Computed values

Q: What does DFT-PBEsol give for a perovskite-type SrTiO3/SrZrO3 superlattice with (001) interfaces (3/1 cation-layer sequence, fully relaxed, Pc symmetry, pseudocubic axes ordered a ≤ b) (remark: the same calculation in r2SCAN+rVV10 missed its lab check; the cell is polar, so this may be a frozen ferroelectric's response; omits the quantum motion that keeps real SrTiO3 non-polar)?
A: The soft-mode frequency along a is 29 cm-1, the soft-mode frequency along b is 29 cm-1, the soft-mode frequency along c is 110 cm-1, the soft-mode share of the ionic permittivity along a is 0.27, the soft-mode share of the ionic permittivity along b is 0.27 and the soft-mode share of the ionic permittivity along c is 0.12.